{"formula": "gaseous MoCl2(PMe3)2⁻", "case": "anion of: dichlorobis(trimethylphosphine)molybdenum", "xc": "ωB97M-V//ωB97X-D3(BJ)", "remark": "a ground state's spin is unsure", "multiplicity of the electronic ground state": 2}
{"formula": "gaseous RhCp(OH2)", "case": "name: aqua(cyclopentadienyl)rhodium", "xc": "ωB97M-V//ωB97X-D3(BJ)", "multiplicity of the electronic ground state": 3}
{"formula": "gaseous CoF⁻", "case": "anion of: cobalt monofluoride", "xc": "ωB97M-V//ωB97X-D3(BJ)", "multiplicity of the electronic ground state": 4}
{"formula": "gaseous IrCp2⁺", "case": "cation of: bis(cyclopentadienyl)iridium", "xc": "ωB97M-V//ωB97X-D3(BJ)", "multiplicity of the electronic ground state": 1}
{"formula": "gaseous Mo(CO)5⁺", "case": "cation of: pentacarbonylmolybdenum", "xc": "ωB97M-V//ωB97X-D3(BJ)", "multiplicity of the electronic ground state": 2}
{"formula": "gaseous GaMe(NMe2)⁺", "case": "cation of: (dimethylamido)(methyl)gallium", "xc": "ωB97M-V//ωB97X-D3(BJ)", "multiplicity of the electronic ground state": 1}
{"formula": "gaseous MoCl5(OMe2)", "xc": "ωB97M-V//PBE0-D3(BJ)", "ground-state spin multiplicity (2S+1)": 2}
{"formula": "gaseous MoOS⁺", "case": "cation of: oxosulfidomolybdenum", "xc": "ωB97M-V//ωB97X-D3(BJ)", "multiplicity of the electronic ground state": 2}
{"formula": "gaseous IrH2", "case": "name: iridium dihydride", "xc": "ωB97M-V//ωB97X-D3(BJ)", "multiplicity of the electronic ground state": 2}
{"formula": "gaseous RuOCl2⁺", "case": "cation of: dichlorooxoruthenium", "xc": "ωB97M-V//ωB97X-D3(BJ)", "multiplicity of the electronic ground state": 2}
{"formula": "gaseous NiCpCl", "xc": "ωB97M-V//ωB97X-D3(BJ)", "ground-state spin multiplicity (2S+1)": 3}
{"formula": "gaseous CrO2Cl⁻", "case": "anion of: chlorodioxochromium", "xc": "ωB97M-V//ωB97X-D3(BJ)", "multiplicity of the electronic ground state": 3}
{"formula": "gaseous SeI3⁻", "case": "anion of: selenium triiodide", "xc": "ωB97M-V//ωB97X-D3(BJ)", "multiplicity of the electronic ground state": 1}
{"formula": "gaseous Rh(allyl)2⁺", "case": "cation of: bis(allyl)rhodium", "xc": "ωB97M-V//ωB97X-D3(BJ)", "multiplicity of the electronic ground state": 1}
{"formula": "gaseous Pb(OEt)2", "xc": "ωB97M-V//PBE0-D3(BJ)", "ground-state spin multiplicity (2S+1)": 1}
{"formula": "gaseous CoBr2⁺", "case": "cation of: cobalt dibromide", "xc": "ωB97M-V//ωB97X-D3(BJ)", "remark": "a ground state's spin is unsure", "multiplicity of the electronic ground state": 5}
{"formula": "gaseous ReI5⁺", "case": "rearranged, cation of: rhenium pentaiodide", "xc": "ωB97M-V//ωB97X-D3(BJ)", "remark": "a ground state's spin is unsure", "multiplicity of the electronic ground state": 4}
{"formula": "gaseous Al(iPr)2⁻", "case": "anion of: diisopropylaluminium", "xc": "ωB97M-V//ωB97X-D3(BJ)", "multiplicity of the electronic ground state": 1}
{"formula": "gaseous Mo(NtBu)", "case": "name: (tert-butylimido)molybdenum", "xc": "ωB97M-V//ωB97X-D3(BJ)", "remark": "a ground state's spin is unsure", "multiplicity of the electronic ground state": 3}
{"formula": "gaseous WF3(NH2)⁻", "case": "anion of: amidotrifluorotungsten", "xc": "ωB97M-V//ωB97X-D3(BJ)", "multiplicity of the electronic ground state": 2}
{"formula": "gaseous PtCl2⁺", "case": "cation of: platinum dichloride", "xc": "ωB97M-V//ωB97X-D3(BJ)", "multiplicity of the electronic ground state": 4}
{"formula": "gaseous RuCp(CO)⁺", "case": "cation of: carbonyl(cyclopentadienyl)ruthenium", "xc": "ωB97M-V//ωB97X-D3(BJ)", "multiplicity of the electronic ground state": 1}
{"formula": "gaseous RuCl3(NH2)⁻", "case": "anion of: amidotrichlororuthenium", "xc": "ωB97M-V//ωB97X-D3(BJ)", "remark": "a ground state's spin is unsure", "multiplicity of the electronic ground state": 4}
{"formula": "gaseous As(O)H", "case": "name: hydridooxoarsenic", "xc": "ωB97M-V//ωB97X-D3(BJ)", "multiplicity of the electronic ground state": 1}